With r2SCAN with HSE06 band edges, we obtain for Na in an interstitial position in alpha-GaN (remark: a lower state may be missing) a highest stable charge state of 1 e and a lowest stable charge state of 0.00 e.